Computed values

an adatom of Ge on free-standing monolayer h-BN by r2SCAN+rVV10 -> most stable charge with Fermi level in mid gap 0.00 e